compound & symmetry & case & observed & theory & remark & result \\
\hline
YCaPS & P4/mmm & -0.8% biaxial strain in the (100) plane & - & PBEsol & - & lattice constant c 5.597 Å; density 3.637 g/cm³; mean distance to the nearest neighbour 2.798 Å; shortest distance from Y to its first shell of neighbours 2.798 Å; longest distance from Y to its first shell of neighbours 2.799 Å; strain normal to the (100) plane 0.510 % \\
half-Heusler NiHfSi & - & - & - & SevenNet-l3i5 (machine-learned potential) & without LO-TO splitting & highest zone-center phonon frequency 277 cm-1 \\
PdNiSi & P-62m & +2% biaxial strain in the (11-20) plane & - & PET-OMat-S (machine-learned potential) & - & energy relative to the unstrained cell 6.690 meV/atom; mean in-plane stress, positive in tension 4.068 GPa \\
tin selenide & - & freestanding sheet, -2% biaxial strain in its plane & - & PBEsol & - & electron affinity 3.34 eV \\
In$_3$Sc$_4$N$_7$ & Cm & - & - & PET-OMat-S (machine-learned potential) & - & shear modulus (Hill average) 110.6 GPa; Young's modulus (Hill average) 275.3 GPa \\
anatase titanium dioxide & - & -3% biaxial strain in the (100) plane & unstrained TiO2 (anatase, I41/amd): electron mass = 1 m_e (smallest effective mass, slightly oxygen-deficient) & GFN1-xTB (tight binding) & doubtful & mean electron effective mass 1.07 m_e \\
lutetium tantalate & P2$_1$ & - & - & SevenNet-0+D3(BJ) (machine-learned potential) & - & lowest optical phonon at the zone centre (negative if imaginary) 97.66 cm⁻¹ \\
LuYO$_3$ & R3c & +1.5% uniaxial strain along [11-20], other dimensions held & - & PBE0 & - & computed smallest direct gap 6.664 eV \\
MoZrN$_2$ & R$\bar{3}$m & - & - & optB88-vdW & - & density of states within about 0.2 eV of the Fermi level 0.556 states/eV per atom; mean Fermi velocity 4.558 10⁵ m/s \\
GeSe & - & sheet, on the lattice of GeS & - & PBE & - & ionization energy 4.19 eV \\
B1 neodymium monosulfide & - & - & a = 5.69 Å (NaCl type), density = 6.24 g/cm³ (cubic) & PBE & - & lattice constant a 5.783 Å; density 6.055 g/cm³; mean distance to the nearest neighbour 2.892 Å; shortest distance from S to its first shell of neighbours 2.892 Å; longest distance from S to its first shell of neighbours 2.892 Å \\
ZnCdSnO$_3$ & Imm2 & - & - & PBEsol & - & density of states within about 0.2 eV of the Fermi level 0.115 states/eV per atom \\